crystal  space group  method  hole Fermi surface complexity factor (HSE06)  hole mass mh along the lowest-mass direction with the HSE06 hybrid functional [m_e]  maximum effective mass of holes over all directions with the HSE06 hybrid functional [m_e]  min[E_VB1(k) − E_VB2(k)] for the top two valence bands near the VBM (HSE06) [eV]  assured hole Fermi surface complexity factor (HSE06)  assured HSE06 hole DOS effective mass [m_e]
Cu2InGaSeS3  P1  DFT-HSE06  1.7  0.48  1.56  0.02  1.7  1.16
AgAl3As2Te2  Cmm2  DFT-HSE06  1.0  0.50  0.88  0.03  1.0  0.60
Cu2InAlSeS3  P1  DFT-HSE06  2.0  0.46  2.27  0.02  2.0  1.42
Cd2Ge2AsP3  C2  DFT-HSE06  1.1  0.18  0.51  0.17  1.1  0.32